First-principles data

1. AlPS2Se2 in C2: PET-OMat-S+D3(BJ) (machine-learned potential) (remark: without LO-TO splitting) highest-frequency Γ mode without LO–TO splitting 516 cm⁻¹
2. MoPt5 in P-62m: PBEsol atomic volume 15 Å^3/atom
3. TiMnAu4 in Cmmm: PBEsol (remark: doubtful: it relaxed to a cell whose proportions differ from the given one's by over 8%) atomic volume 16 Å^3/atom
4. LaCuAl2Ga in I4mm, (001) biaxial strain, ε = -3%: HSE06 lowest optical-branch frequency at the BZ center (negative for an imaginary mode) 108.0 cm⁻¹
5. Zr3C2 in P-3m1: LDA formation energy -0.8 eV per atom
6. Pb3CdSe4 in C2/m: PBEsol directional harmonic mean hole mass ⟨1/mh*⟩⁻¹ 0.225 m₀, shear modulus (VRH average) 23.75 GPa, Hill Young's modulus EH 62.48 GPa, Voigt-Reuss-Hill Poisson ratio ν_VRH 0.316, vL (polycrystal) 3.292 km/s
7. BaKAuF6 in C2: PBEsol (remark: doubtful: it relaxed to a cell whose proportions differ from the given one's by over 8%) electron effective mass m* 3.61 m₀
8. CaAuSb in P63mc: PBEsol cell parameter a 4.650 Å, c 7.599 Å, density ρ 8.373 g/cm³, mean nearest-neighbor separation 2.865 Å
9. MgBeCd4Se2Te4 in C2: PBE0 calculated energy gap 2.4 eV
10. ordered Cd0.6Hg0.4Te in R3m: HSE06 calculated energy gap 0.6 eV
11. MgIr3 in Imm2, (001) biaxial strain, ε = -0.75%: MS-B86bl atomic volume 14 Å^3/atom
12. Na2MgI4 in I4/mmm: PBEsol (remark: without LO-TO splitting) highest-frequency Γ mode without LO–TO splitting 214 cm⁻¹